| formula | space group | case | theory | density of electronic states g(E) within roughly 0.2 eV on either side of the Fermi level [states/eV per atom] |
|---|---|---|---|---|
| intermetallic Ni₇In₃(100) slab | #12 | 6.5 Å thick film | DFT (PBEsol) | 1.150 |